Calculated properties

WC run on PtNiGeSi in Pmn21, (010) surface, 10.8 Å film finished: density of states at the Fermi level = 0.345 states/eV per atom
PBE run on tantalum disilicide(001) slab in I4/mmm, no. 139, film thickness 12.3 Å finished: density of states at the Fermi level = 0.333 states/eV per atom
PBE run on ZrNb2(010) slab in Fmmm, no. 69, film thickness 19.7 Å finished: density of states at the Fermi level = 1.558 states/eV per atom
LDA run on Mn3Pt in P63/mmc, (0001) surface, 7.9 Å film (remark: doubtful) finished: density of states at the Fermi level = 0.506 states/eV per atom
PBEsol run on PtCu5 in C2/m, no. 12 finished: density of states at the Fermi level = 0.363 states/eV per atom
PBE+D3(BJ) run on tantalum disulphide in R-3m, no. 166, two-dimensional (2D) nanosheet, 1L finished: density of states at the Fermi level = 0.478 states/eV per atom
r²SCAN run on BaSnGe2 in Cmcm, no. 63 (remark: doubtful) finished: density of states at the Fermi level = 0.328 states/eV per atom
LDA run on SnCuO2 in P4mm, no. 99 finished: density of states at the Fermi level = 0.486 states/eV per atom, average Fermi velocity = 2.951 10⁵ m/s
PBEsol run on ScNbC2(11-20) slab in R-3m, no. 166, film thickness 9.6 Å finished: density of states at the Fermi level = 0.231 states/eV per atom
PBE run on RuCoGa2 in P4/mmm, (110) surface, 8.2 Å film finished: density of states at the Fermi level = 0.911 states/eV per atom
PBEsol run on NiZnGa2 in P-3m1, no. 164 finished: density of states at the Fermi level = 0.502 states/eV per atom, average Fermi velocity = 7.989 10⁵ m/s
PW91 run on delta-tungsten mononitride in P-6m2, no. 187 finished: density of states at the Fermi level = 0.512 states/eV per atom, average Fermi velocity = 7.034 10⁵ m/s
r²SCAN run on PtNiSi2 in Pmn2_1, no. 31 (remark: doubtful) finished: density of states at the Fermi level = 0.225 states/eV per atom
LDA run on rock-salt hafnium(IV) carbide(110) slab in Fm-3m, no. 225, film thickness 8.1 Å (remark: doubtful) finished: density of states at the Fermi level = 0.423 states/eV per atom
LDA run on TiCrSe2(11-20) slab in P-3m1, no. 164, film thickness 7.1 Å finished: density of states at the Fermi level = 0.620 states/eV per atom, spin polarization near the Fermi level = -38.96 %, maximum local spin moment = 3.493 Bohr magnetons
PBE run on WGeSi, slab cut parallel to the (110) plane, ca. 14 Å thick, outermost germanium exchanged for platinum finished: density of states at the Fermi level = 0.441 states/eV per atom
PBEsol run on CaHfSi2 in Amm2, (010) surface, 8.0 Å film finished: density of states at the Fermi level = 0.653 states/eV per atom
PBEsol run on ScTaRu2(110) slab in Fm-3m, no. 225, film thickness 8.9 Å (remark: doubtful) finished: density of states at the Fermi level = 0.479 states/eV per atom
PBEsol+SOC run on elemental rhodium(111) slab, film thickness 10.9 Å finished: density of states at the Fermi level = 1.575 states/eV per atom
PBE run on α-MoSi2 in I4/mmm, (110) surface, 13.5 Å film finished: density of states at the Fermi level = 0.310 states/eV per atom
PBE run on TiAl2, (001) film, about 12 Å thick finished: density of states at the Fermi level = 0.385 states/eV per atom
PBEsol run on AgSi4(100) slab in Fmmm, no. 69, film thickness 9.8 Å (remark: doubtful) finished: density of states at the Fermi level = 0.282 states/eV per atom